DFT results

crystal & space group & case & method & remark & result \\
\hline
α-Al$_2$O$_3$(0001) (hydroxylated, bridging OH: 15.3 nm⁻²) & - & gain peak (mostly the antisymmetric C-H stretch of CH3 bonded to C) in the infrared difference spectrum (after less before, reacting groups only, field normal to the surface, 20 cm-1 line width) of the step O-H* + Ru(EtCp)2 → O-Ru(EtCp)* + EtCpH, 1.4 nm² surface cell & r²SCAN+rVV10 & such values missed their lab check in r2SCAN+rVV10; the product may have lower forms & harmonic wavenumber 3093 1/cm \\
α-cristobalite SiO2(101) with 4.9 single silanols per nm² & - & band of the bend of OH bonded to Hf and Si (one mode per cell) at the reacting site after the step La-O-H* + HfCl4 → La-O-HfCl3* + HCl (earlier: LaCp3 binds at O-H and loses Cp as CpH, then H2O replaces the grafted group's Cp with OH, releasing CpH (twice)), 1.6 nm² cell & rev-vdW-DF2 & such values missed their lab check in r2SCAN+rVV10; the product may have lower forms & harmonic wavenumber 1056 1/cm \\
clean Ir(111) surface & - & band of the antisymmetric Ir-O stretch of O bonded to three Ir (2 modes per cell) at the reacting site after the step RuO4 → RuO3* + O*, 1.0 nm² surface cell & r²SCAN+rVV10 & such values missed their lab check in r2SCAN+rVV10; the product may have lower forms & harmonic vibrational frequency (intensity-weighted average) 375 1/cm \\
Ge & - & complex of O in an interstitial position and a substitutional P atom, at the measured lattice, charge +1, Cs symmetry, local vibrational mode: the highest of 4, shared by the defect's O and P & RPBE & - & harmonic frequency calculated in the 64-atom host supercell with one k-point 920 1/cm \\
Ru(0001), with a quarter layer of O in hcp hollows (2×2) & - & band of the up-and-down vibration of H bonded to three Ru (one mode per cell) at the reacting site after the step RuCp2 → C10H9Ru* + H* (RuCp2 dissociates at a C-H bond of a ring), 1.0 nm² cell & GGA-PBEsol & such values missed their lab check in r2SCAN+rVV10; the product may have lower forms & harmonic wavenumber 1187 1/cm \\
Si(100)-2×1 saturated with one NH$_2$ and one H per dimer (NH$_2$ groups aligned on one side of the row) & - & band of the bend of SiH bonded to three Si (6 modes per cell) at the reacting site after the step N-H* + HfCl4 → N-HfCl3* + HCl, 1.2 nm² surface cell & r²SCAN+rVV10 & the product may have lower forms & harmonic vibrational frequency (intensity-weighted average) 620 1/cm; harmonic frequency with H replaced by D 461 1/cm \\
HfO$_2$ & Pca2$_1$, No. 29 & complex of H in an interstitial position and Ti at the Hf position, charge -2, C1 symmetry, local vibrational mode: the highest of 3 & RPBE at r²SCAN's lattice & - & harmonic wavenumber 1573 1/cm \\
β-Si3N4(0001) with 6.0 NH2 and 6.0 NH per nm² & - & band of the twist of NH2 bonded to Hf and Si (mixed with the rock of NH2 bonded to Hf and Si; one mode per cell) at the reacting site before the step N-Hf(NH2)(NEtMe)2* + NH3 → N-Hf(NH2)2(NEtMe)* + HNEtMe (earlier: Hf(NEtMe)4 binds at N-H and loses NEtMe as HNEtMe, then NH3 replaces the grafted group's NEtMe with NH2, releasing HNEtMe), 1.5 nm² cell & GGA-PBEsol & such values missed their lab check in r2SCAN+rVV10 & harmonic wavenumber 885 1/cm \\
hydroxylated monoclinic ZrO2(-111), with 4.5 bridging OH per nm² & - & band of the O-H stretch of OH bonded to Hf and two Zr (one mode per cell) at the reacting site after the step O-HfCl3* + H2O → O-HfCl2(OH)* + HCl (earlier: HfCl4 binds at O-H and loses Cl as HCl), 1.3 nm² cell & rev-vdW-DF2 & such values missed their lab check in r2SCAN+rVV10; the product may have lower forms & harmonic wavenumber 3604 1/cm \\
zinc-blende GaAs & F-43m & Be on Ga's site next to a vacancy of Ga, charge -1, Cs symmetry, local vibrational mode: the 3rd highest of 3 & PBEsol at r²SCAN's lattice & the ground state's spin is unsure & harmonic frequency calculated in the 64-atom host supercell with one k-point 451 1/cm \\
bare Mo(110) & - & band of the Mo-F stretch of F bonded to Mo and W (one mode per cell) at the reacting site before the step WF4* → WF3* + F* (earlier: WF6 dissociates at its bond to F, then the fragment gives F to the face), 1.1 nm² cell & rev-vdW-DF2 & such values missed their lab check in r2SCAN+rVV10 & harmonic wavenumber 338 1/cm \\
amorphous InGaZnO4 with 6.9 OH per nm² & - & gain peak (mostly the O-H stretch of hydrogen-bonded OH bonded to two Zn) in the infrared difference spectrum (after less before, reacting groups only, field normal to the surface, 20 cm-1 line width) of the step O-SiH2(NEt2)* + H2O → O-SiH2(OH)* + HNEt2 (earlier: SiH2(NEt2)2 binds at O-H and loses NEt2 as HNEt2), 1.2 nm² cell & r²SCAN+rVV10 & such values missed their lab check in r2SCAN+rVV10; one small patch, and a learned potential made the glass; the product may have lower forms & harmonic wavenumber 3653 1/cm \\
4H-SiC & P6$_3$mc, No. 186 & complex of O in an interstitial position and Cl at the C position, 4H polytype, charge 0, Cs symmetry, local vibrational mode: the only one found about its light atoms & r2SCAN meta-GGA & - & harmonic wavenumber 1049 1/cm; harmonic vibrational frequency with ¹⁸O substituted for ¹⁶O at the defect O atom 1026 1/cm \\
ZnTe & - & complex of a Te-site vacancy and N at the Te position, charge +1, Cs symmetry, local vibrational mode: the 3rd highest of 6 found about its light atoms, mainly a stretch of Zn-N & r2SCAN meta-GGA & the structure may be metastable in r2SCAN; further local modes may be missing & harmonic wavenumber 475 1/cm; harmonic frequency calculated in the 64-atom host supercell with one k-point 478 1/cm; harmonic frequency ω with nitrogen-15 substituted for the defect's nitrogen-14 atom 461 1/cm \\
Si$_{0.5}$Ge$_{0.5}$(100), dimers OH-terminated on Si and H-terminated on Ge, alternating sides along the row & - & band of the Ge-H stretch of GeH bonded to Ge and two Si (one mode per cell) at the reacting site after the step O-H* + SiMe3(NMe2) → O-SiMe3* + HNMe2, 1.2 nm² surface cell & r²SCAN+rVV10 & one random arrangement of the alloy; the product may have lower forms & harmonic wavenumber 2067 1/cm; ν$_{anh}$ (Morse estimate) 1989 1/cm; harmonic frequency with H replaced by D 1471 1/cm \\